Calculated properties

HSE06 gives a pair made of a vanadium-on-Si substitution and interstitial C in 4H-SiC (4H polytype, charge +2, spin 1/2, on the quasi-cubic site of Si, about Cs symmetry, nucleus: C with 1 C at 1.46 Å, 3 Si at 1.91 to 2.17 Å and 1 V at 2.13 Å, 2.13 Å from the atom with the most spin) a smallest-magnitude principal value of the ¹³C hyperfine tensor of 4.30 MHz, a ¹³C hyperfine principal value A2 (intermediate in magnitude) of -15.5 MHz, a largest-magnitude principal component of the carbon-13 HFC tensor of -17.2 MHz and a core spin-polarisation contribution to the ¹³C Fermi contact term of -5.89 MHz. HSE06 predicts that a pair made of B at a substitutional site and Ge at a substitutional site in cubic diamond (C) (charge 0, spin 1/2, about C3v symmetry, nucleus: C with 4 C at 1.53 to 1.54 Å, 3.69 Å from the atom with the most spin, mean of 3 alike) has a smallest-magnitude principal value of the ¹³C hyperfine tensor of 6.48 MHz, a ¹³C hyperfine principal value A2 (intermediate in magnitude) of 6.60 MHz, a largest-magnitude principal component of the carbon-13 HFC tensor of 12.1 MHz and a core spin-polarisation contribution to the ¹³C Fermi contact term of -1.53 MHz.